DFT results

[r²SCAN] A15 V3Ge (space group Pm-3n), Ga substituting for Ge, 1 in 8: energy of substitution = 0.70 eV
[r²SCAN] SnGeSi (space group No. 164), B_Si, sublattice concentration 1/8 (remark: doubtful: it includes the strain energy of another functional's geometry): energy of substitution = 1.43 eV
[PBEsol] PtIrSi₂ (space group No. 11), As_Si (6-fold site), sublattice concentration 1/16: energy of substitution = 1.24 eV
[PBEsol] disodium hydrogen phosphate (space group No. 4), F_O (site 4 of 4), sublattice concentration 1/16: energy of substitution = 2.61 eV
[SevenNet-0 (machine-learned potential)] nickel disilicide (space group No. 225), In_Si, sublattice concentration 1/16: energy of substitution = 0.57 eV
[PBEsol] InPdLi₂ (space group No. 216), Ga_In, sublattice concentration 1/8: energy of substitution = -0.14 eV
[SCAN] Al₃Cu (space group No. 12), Sn_Al (next to 9 Al and 3 Cu), sublattice concentration 1/27 (remark: doubtful: it includes the strain energy of another functional's geometry): energy of substitution = 0.82 eV
[PBEsol+D3(BJ)] AlGaPSb (space group No. 160), Sn_Al, sublattice concentration 1/7 (remark: doubtful: it includes the strain energy of another functional's geometry): energy of substitution = 0.96 eV
[SevenNet-l3i5 (machine-learned potential)] TaScB₄ (space group No. 47), Hf_Sc, sublattice concentration 1/4: energy of substitution = -0.14 eV
[PBE] titanium arsenide (space group No. 194), Hf_Ti, sublattice concentration 1/16: energy of substitution = -0.07 eV
[PBE] cubic Laves phase Fe₂Hf, Pt_Fe, sublattice concentration 1/16: energy of substitution = -0.83 eV
[MACE-MPA-0 (machine-learned potential)] w-BN (space group P63mc), Si substituting for N, under -0.75% of biaxial strain in the (0001) plane, 1 in 18: energy of substitution = 12.27 eV
[WC] WTiLi₂O₆ (space group No. 146), W-site vanadium, sublattice concentration 1/4 (remark: doubtful: it includes the strain energy of another functional's geometry): energy of substitution = 1.95 eV
[WC] cubic barium stannate (space group No. 221), In_Sn, sublattice concentration 1/8 (remark: doubtful: it includes the strain energy of another functional's geometry): energy of substitution = 1.77 eV
[PBEsol] TiHfCN (space group I-4m2), Mo substituting for Ti, 1 in 8: energy of substitution = 2.22 eV
[MACE-MPA-0 (machine-learned potential)] GaAlIn₄P₄As₂ (space group No. 3), Sn_As, sublattice concentration 1/4: energy of substitution = 1.15 eV